Calculated properties

Ba3IrC (Pmmm); DFT-r2SCAN; volume per atom 39.3 Å³/atom
LuAuO₂ (P6₃/mmc); DFT-HSE06; HSE06 minimum same-k energy spacing from the lowest conduction band to the next near the conduction band minimum (up to 5 eV) 0.30 eV
TlNb3O8 (P21/m); DFT-r2SCAN; elongation of the equilibrium morphology 1.02; degree of flatness of the equilibrium particle shape 4.58; Wulff area fraction of the main facet family 69 %; ⟨γ⟩_Wulff 0.31 J/m2; formation energy ΔE_f for a 5 nm crystallite -2.605 eV atom⁻¹; equilibrium morphology sphericity 0.64
CaAg₆O₈ (111) (Fm-3m), slab: large; the study of adsorption in BEEF-vdW (on RPBE's structures); BEEF-vdW ensemble standard deviation of the OH adsorption energy 0.18 eV; BEEF-vdW ensemble standard deviation of the OOH adsorption energy 0.33 eV; BEEF-vdW ensemble uncertainty in the adsorption energy difference between OH and OOH 0.17 eV
YRhMoO₆ (Pna2₁); DFT-r2SCAN; bulk modulus K 176 GPa
Hf₃O (P6₃22); DFT-r2SCAN; density ρ 13.37 g/cm3; E_coh 6.94 eV atom⁻¹; electronic density of states at the Fermi level N(E_F) 0.534 per eV per atom
Cs₃InNb₄W₄O₂₄ (P1); r2SCAN+U; calculated VBM–CBM gap 2.79 eV
La₂Se₃ (Pnma); HSE06+D3; calculated VBM–CBM gap 1.18 eV [lab value: La2Se3 (I-43d): band gap = 2.3 eV]
Ba₄PoS₃ (C2/m); r2SCANh; volume per atom 36.2 Å³/atom
ScZrCu₂As₃ (R3m); DFT-r2SCAN; magnetization M 0.00 Bohr magnetons per atom
Lu₇AgGe₄O₂₀ (P-1); DFT-r2SCAN; density ρ 7.57 g/cm3; E_coh 6.11 eV atom⁻¹
YThSi₂ (001) (C2/c); RPBE (remark: on (001), next to Si, Th and Y); activation barrier E_a for N₂(ads) dissociation calculated with the RPBE functional 0.58 eV; E_TS for N₂ dissociation in RPBE -0.06 eV; RPBE dissociative adsorption energy of N₂ (adjacent fragments) -2.18 eV
TaWBC (Cmcm); DFT-PBEsol; density ρ 15.16 g/cm3; energy above the convex hull of competing phases -24 meV per atom; electronic density of states at the Fermi level N(E_F) 0.25 per eV per atom
Bi2O2Te (P-3m1); DFT-HSE06; calculated smallest direct band-gap energy E_g,dir 1.79 eV; calculated energy gap including spin-orbit interaction 0.51 eV; density ρ 9.19 g/cm3; energy above the convex hull of competing phases 121 meV per atom
Y₄O₅Se (P-3m1); DFT-HSE06; calculated VBM–CBM gap 3.25 eV
W₅As (P4/nmm); DFT-r2SCAN; magnetization M 0.00 Bohr magnetons per atom